Computed values

| Formula | Symmetry | Case | Method | Remark | Result | experiment |
|---|---|---|---|---|---|---|
| Th3Si2 | P4/mbm | +1% biaxial strain in the (100) plane | r²SCAN | - | DOS within ~0.2 eV of EF 0.819 states/eV per atom; strain energy per atom 2.943 meV/atom; average in-plane normal stress (+ tensile, − compressive) 1.716 GPa | - |
| delafossite copper aluminum dioxide | R-3m, rhombohedral | +1.2% (0001) biaxial strain | PBE | - | unit-cell parameter a 2.917 Å; unit-cell edge length c 17.05 Å; D_calc 4.858 g cm⁻³; avg. NN distance rNN 1.897 Å; shortest bond length from Al to its first coordination sphere 1.938 Å; maximum first-shell Al–neighbour separation r_max 1.938 Å | unstrained CuAlO2 (delafossite, R-3m): a = 2.86, c = 16.95 Å, density 5.06 g/cm³ |
| Li6CSe | P-6m2, hexagonal | P = 6 GPa | r²SCAN | - | DOS within ~0.2 eV of EF 0.088 states/eV per atom | - |
| spinel cobalt gallate | - | - | rSCAN | - | largest single-site spin moment (m_max) 2.556 Bohr magnetons | - |
| ordered Ge0.25Si0.75 | P2/m, monoclinic | +1.6% (001) biaxial strain | GFN1-xTB (tight binding) | - | wavenumber of the lowest-lying optical phonon at the Brillouin zone centre (negative if imaginary) 70.47 cm-1 | - |
| ordered RbBr0.5I0.5 | P4/mmm, tetragonal | - | GW (G₀W₀@PBE) | - | calculated lowest direct band-gap energy E_dir 5.377 eV | - |
| PbZrNAs | P3m1, trigonal | at the lattice parameters of PbVNAs | PBEsol | - | DOS within ~0.2 eV of EF 0.378 states/eV per atom; average vF 7.559 10⁵ m/s | - |
| Co8Si3Ge | Pm | no spin | PBE | doubtful: it includes the strain energy of another functional's geometry | total energy with respect to the ferromagnetically initialised solution 7.12 meV per Co atom | - |